Calculated properties

[r²SCAN-D4/SMD//B3LYP-D4] aqueous-phase hydrolysis of the Ge-Si linkage by water in the Ge(SiH3)(OH)F-SiH3 cluster representing SiGe, 3 further explicit waters, in pure water, associative path (remark: this method missed its lab check; the change with temperature is unreliable; ωB97M-V's barriers for Ge and SiGe are far above those from measured etch rates): log10(k_Eyring/s⁻¹) per bond at 80 °C in pure water = -10.4, log10(k_Eyring/s⁻¹) per bond at 160 °C in pure water = -7.7
[finite-field PBEsol] β-Si3N4(0001) with 6.0 OH and 6.0 NH per nm², those unreacted N-H bonds that were held in place (8 per cell) around the step O-H* + SiMe3(NMe2) → O-SiMe3* + HNMe2, 1.5 nm² cell (remark: not checked against measurements; each bond is taken as a local mode): ΣI_IR of their stretches (before the step, E ∥ surface normal) = 105 km/mol
[harmonic transition-state theory on optB88-vdW//rev-vdW-DF2] Rh–CO bond cleavage in adsorbed Rh(CO), giving Rh* + CO*, on Rh(100) (remark: the same calculation in rev-vdW-DF2 missed its lab check on barriers): lg(k_fwd/s⁻¹) at 200 °C = 11.1, lg(k_fwd/s⁻¹) at 300 °C = 11.5, lg(k_fwd/s⁻¹) at 400 °C = 11.7, log10 of the reverse rate constant in s⁻¹ at 300 °C, per site at unit coverages = 9.8
[HSE06 on r²SCAN geometries] amorphous InGaO_x (In/Ga = 3/1), O atom (bonded to 3 In and 1 Ga; 2.92 Å from the defect) at an O vacancy (charge 0; the missing O was bonded to 3 In and 1 Ga; nearest metals Ga at 1.6 Å, In at 2.0 Å, In at 2.3 Å, In at 2.7 Å and Ga at 3.4 Å) (remark: such values missed their lab check; a learned potential made the glass; it may ionize in a larger cell): NQCC C_Q for ¹⁷O = 1.67 MHz
[PBEsol with a finer k-mesh on r²SCAN+rVV10 geometries] capacitor at V = 0 (film: wurtzite Al0.67Sc0.33N (0001), both electrodes: TaN (111) with Ta termination), 8 cation planes thick, ordered alloy with zigzag chains of the rarer cation, rock-salt TaN strained to fit the film, abrupt single-domain model, polarized from bottom to top, with one N moved from the film's outermost layer into the electrode at the top interface, one per 55 Å², neutral cell (remark: not checked against measurements; the electrode is strained by up to 5.4%; an electrode reconstructed; the defect may be spread over several sites): film-to-electrode N transfer energy ΔE = 1.62 eV
[r²SCAN+rVV10 on r²SCAN geometries] TiN (Fm-3m), cleavage through a sheet of Ni on Ti sites in the (100) plane, 2.79 Ni per nm² or 1 per 4 primitive cells of the plane, neutral cell, cut between atomic planes 2.12 Å apart, with Ti and N outermost on both sides (remark: not checked against measurements): change in relaxed work of separation per Ni atom (bulk-to-surface segregation energy, negative if embrittling) = -0.33 eV, relaxed (W_sep − W_sep,pure)/W_sep,pure = -4.1 %, relaxed work of separation W_sep (both surfaces combined) = 3.43 J/m2
[HSE06 on r²SCAN geometries] amorphous mixed oxide of indium, gallium and zinc in the atomic proportions 1:3:2, Ga atom (bonded to 4 O; 3.87 Å from the defect) at interstitial H (charge +1; as a hydroxyl; nearest metals Zn at 2.3 Å, Ga at 2.3 Å, Zn at 2.8 Å, Ga at 2.9 Å and Ga at 3.0 Å) (remark: such values missed their lab check; a learned potential made the glass; includes a lasting rearrangement of the glass): nuclear quadrupole coupling constant C_Q of ⁷¹Ga = -19.5 MHz
[r²SCAN] α-quartz germanium oxide, N–P defect pair (N(O)–P(Ge)), charge 0, C1 symmetry, local vibrational mode: the 2nd highest of 7 (remark: may lie within the host's longitudinal optical band): KE(O)/KE(mode) for O at 1.58 Å from defect P (maximum over 3 such atoms) = 0.38, mode kinetic energy fraction on O at 1.58 Å from the defect P atom (2nd highest value among 3 such neighbors) = 0.31, fraction of the mode's kinetic energy localized on the defect's P atom = 0.10, kinetic energy distribution (KED) fraction for the 3rd most contributing of 3 O atoms located 1.58 Å from the defect P = 0.06, fraction of the mode's kinetic energy localized on the defect's N atom = 0.03
[harmonic transition-state theory on RPBE//rev-vdW-DF2] surface dissociation step CH3C(CH)O* + * → CH3CCH* + O* on Co/Si-terminated CoSi2(110): lg(k_fwd/s⁻¹) at 200 °C = 6.8, lg(k_fwd/s⁻¹) at 300 °C = 7.9, lg(k_fwd/s⁻¹) at 400 °C = 8.6, log10 of the reverse rate constant in s⁻¹ at 300 °C, per site at unit coverages = -1.1
[HISS] hexagonal lanthanum(III) oxide (No. 164), Ni replacing La, net spin 4 μB at charge +1 and 3 μB at charge 0 (remark: the same atoms are lower as another defect; such values missed their lab check): emission linewidth at 0 K for electron capture by the +1 charge state = 0.48 eV
[rev-vdW-DF2 on r²SCAN+rVV10 geometries] hydrogenated amorphous silicon carbide (SiC:H) with 42% H (modelled as Si40C44H60), reaction Si-H + H2S → Si-SH + H2 of one molecule with one Si-H bond, at one 1.49 Å bond picked as typical, with the attacked Si bonded to 2 H and 2 C, and the leaving H to 1 Si (remark: the same calculation in r2SCAN+rVV10 missed its lab check on reaction energies; the glass is a bond-switching model): ΔE_r (free gas + empty glass → reacted glass + free gaseous byproduct, < 0 if favorable) = 0.17 eV
[HSE06 on r²SCAN+rVV10 geometries] a vacancy of O at the 180° domain wall on (010) in polar orthorhombic (Pca21) HfO2, with the tetragonal pattern kept and the polar layers in register, charge +1, defect at (0.25, 0.25, 0.25) of the non-polar parent's cell, 4-fold O site, one defect per 53 Å² of wall, wall moving with oxygen staying in its cation tetrahedron (remark: not checked against measurements; uncorrected for its images' field, which can attract the wall): energy barrier for the domain wall to step through the defect in the easier direction = 0.038 eV, E_a for the wall step through the defect, harder direction = 0.406 eV, overall barrier to wall passage through the defect, lower-barrier direction = 0.724 eV, highest overall energy barrier for domain-wall motion past the defect in the harder direction = 0.727 eV
[HSE06 on r²SCAN geometries] amorphous In2O3, In atom (bonded to 5 O; 2.56 Å from the defect) at interstitial H (charge -1; as a hydroxyl; nearest metals In at 2.6 Å, In at 2.7 Å, In at 2.7 Å, In at 2.9 Å and In at 3.5 Å) (remark: such values missed their lab check, which had only other elements; a learned potential made the glass; it may ionize in a larger cell; metals trap two of the electrons, and in HSE06 such forms are almost never as stable as charge +1; includes a lasting rearrangement of the glass): ¹¹⁵In quadrupole coupling C_Q (eQV_zz/h) = 384 MHz
[rev-vdW-DF2] atomic H on the Si/Ti-terminated Ti5Si3(0001) surface, 2.1 H atoms/nm², most stable site (remark: this method missed its lab check on pure metals): E_ads(H) vs. ½ H2(g) (exothermic if < 0) = -1.35 eV
[RPBE//rev-vdW-DF2] reaction Ru(EtCp)2(g) + 31/3 O3(g) → Ru(s) + 14 CO2(g) + 6 H2(g) + 3 H2O(g) (remark: this method missed its lab check, putting depositions too far uphill): electronic energy change of the reaction, ΔE = -76.21 eV, reaction free energy at 200 °C with each gas at 1 bar = -84.11 eV, reaction free energy at 300 °C with each gas at 1 bar = -85.63 eV, reaction free energy at 400 °C with each gas at 1 bar = -87.14 eV
[GGA-PBEsol] W (tungsten) (No. 229), (411) surface, unreconstructed, vicinal to (211) (remark: not checked against measurements): E_vac − E_F = 4.14 eV; vs experimental value: work function 4.4 eV ((411) face, annealed tip)
[r²SCAN] SnO2 (P42/mnm), rutile-type structure, in shear on (001) along [010], other stresses relaxed: strain normal to the shear plane at 21% shear strain = -1.1 %, strain normal to the shear plane at 24.5% shear strain = -1.6 %, strain normal to the shear plane at 28% shear strain = -2.2 %, strain normal to the shear plane at 31.5% shear strain = -2.9 %, strain normal to the shear plane at 35% shear strain = -3.9 %, strain normal to the shear plane at 35.9% shear strain = -4.4 %
[HSE] near-interface W_Ga plus H in an a-SiO2/a-InGaZnO4 stack, 0.3 Å into the amorphous InGaZnO4 from interface 1 (remark: one site in one model; the passivant doesn't stay bonded at the defect; an unsure charge correction; its depth differs with its charge; not checked against measurements): ΔE of the passivation reaction with H2 molecules as reference, E_F = midgap of a-InGaZnO4 (ΔE < 0 exothermic) = -1.82 eV
[GGA-PBEsol] H diffusing along the Σ11 (113)[1-10] STGB of fcc Ag (remark: the same calculation in r2SCAN missed its lab check): H_i migration barrier, [1-10] direction = 0.20 eV, H_i migration barrier, [33-2] direction = 0.25 eV
[B3LYP-D4/C-PCM] second intermediate in the aqueous cleavage of the Si-O bond of Si(NH2)2(OH)-OSiH3 (a cluster model of silicon oxynitride) by F⁻ with NH4⁺, 3 further explicit waters, etchant at 1 mol/L, its parts already together, associative path; at this point: adduct: interatomic distance r(Si-O) for the bond to the departing group = 1.656 Å
[r²SCAN] polar orthorhombic Hf0.25Zr0.75O2 (space group 29) with a cation-site Ge fraction of 3.12%, stress-free, one quasi-random Zr24Hf7GeO64 cell, lowest unconstrained path found for polarization reversal in 32 formula units (remark: not checked against measurements): energy barrier for polarization reversal = 23.4 meV per formula unit
[PBE0-D3(BJ)/SMD//B3LYP-D4] In–P bond cleavage in In(OH)2(H2O)-PH2 (a cluster model of InP) by OH⁻ in aqueous solution, no further explicit waters, etchant at 1 mol/L, hydrolysis (remark: this method missed its lab check; the change with temperature is unreliable; the metal has fewer neighbors than in many solids, so may react far more easily than its film; the metal may hold too few waters; with so few waters the barrier may be far off; ωB97M-V's barriers on metals are below measured ones): log10 k (Eyring, per bond, k in s⁻¹, 80 °C, 1 M etchant) = -2.6
[r²SCAN+rVV10] Co(0001) surface, no adsorbates or surface termination groups, reaction OH* → O* + H* (ligand's decomposition on a metal; following H2O → OH* + H), 0.84 nm² cell: Bader partial charge of the reacting oxygen atom at the transition state = -1.00 e, Bader partial charge of the reacting hydrogen atom at the transition state = 0.10 e
[HSE] 4H-silicon carbide (No. 186), C–C defect pair (C(i)–C(i)), in its lowest form at each charge (remark: not checked against measurements): lowest principal value of the force dipole tensor at defect charge q = 0 (positive when it dilates the crystal) = 12.7 eV, P_2 (q = 0), elastic dipole tensor eigenvalue with P_1 ≤ P_2 ≤ P_3 (positive for expansion) = 17.0 eV, elastic dipole tensor, max. principal value (q = 0, > 0 for expansion) = 63.9 eV
[rev-vdW-DF2] AlH(CH3) adsorbed on Al-terminated RuAl(100) precovered with 2.5 Me-amd per nm², 1.61 nm² cell, Me-amd: N,N'-dimethylacetamidinate (remark: this method missed its lab check on clean surfaces): formation energy from bulk Al and gaseous CH4 = 0.08 eV
[RPBE//rev-vdW-DF2] CH2CHCH2* → CH2CHCH* + H* elementary reaction on Si-terminated MnP-type RhSi ((011) facet, axes b < a < c) with an Cl precoverage of 6.3 per nm², 1.58 nm² cell (remark: not checked against measurements): reaction energy relative to isolated adsorbed species, without coadsorbate interactions = 0.02 eV
[harmonic transition-state theory on rev-vdW-DF2] dissociation of adsorbed SiH3N(CH3)2 into adsorbed N(CH3)2 and SiH3 on Si-terminated NiSi2(111) with 15.6 preadsorbed Ni atoms per nm², 1.15 nm² cell (remark: this method missed its lab check on clean surfaces' barriers; may be too fast, as any rise to the separated fragments isn't counted): lg(k_fwd/s⁻¹) at 200 °C = 1.2, lg(k_fwd/s⁻¹) at 300 °C = 3.3, lg(k_fwd/s⁻¹) at 400 °C = 4.8, log10 γ at 300 °C, γ = reaction probability per gas-surface collision = 0.0
[LC-ωPBE-D3(BJ)/SMD//B3LYP-D4 with no outer waters] the aqueous equilibrium [VO(H2O)5]²⁺ + NO3⁻ ⇌ [VO(NO3)(H2O)4]⁺ + H2O, ligand, in any protonation state: nitrate (remark: the same calculation in ωB97M-V/SMD missed its lab check; the method's mean absolute error on like measurements is 10.4 log units): log10 of the complex formation constant at 25 °C = 2.4
[DD-PBE0 on HSE06 geometries] h-boron nitride (No. 194), Mg–H defect pair (Mg(B)–H(i)), at the measured lattice, charge -1, spin 1/2, about Cs symmetry, nucleus: Mg with 4 N at 1.95 to 2.25 Å and 1 H at 2.07 Å, part of the defect, 2.36 Å from the atom with the most spin (remark: this charge is never the stable one; the isotropic part lacks core polarization): ²⁵Mg isotropic hyperfine coupling constant = -56.9 MHz, ²⁵Mg axial hyperfine parameter b (A∥ = a + 2b) = -4.22 MHz
[optB86b-vdW on r²SCAN geometries] Ni2Si (Pnma), dissolved V, rich limits set by the pure elements or spontaneous vacancies, ignoring other compounds (remark: not checked against measurements): equilibrium interstitial diffusion activation energy Q in the Ni-rich limit, measured from its lowest-energy site = 4.52 eV, equilibrium interstitial diffusion activation energy Q in the Si-rich limit, measured from its lowest-energy site = 4.53 eV
[PBE0-D3(BJ)//ωB97X-D3(BJ)] gas-phase oxidative addition WCp2 + HBr → WHCp2Br (remark: the same calculation in ωB97M-V missed its lab check on activation energies; strong spin-orbit coupling is left out): activation enthalpy ΔH‡ at 298 K for the singlet pathway from isolated reactants = 13.9 kJ/mol
[HSE] GaN (gallium(III) nitride), Ca replacing Ga, charge 0, spin 1/2, about Cs symmetry, nucleus: Ga with 4 N at 1.93 to 1.95 Å, 3.38 Å from the atom with the most spin (remark: the isotropic part lacks core polarization): principal value of A(⁶⁹Ga) closest to zero = -10.2 MHz, intermediate-magnitude principal value of the ⁶⁹Ga hyperfine tensor = -11.6 MHz, principal value of A(⁶⁹Ga) with the greatest magnitude = -12.0 MHz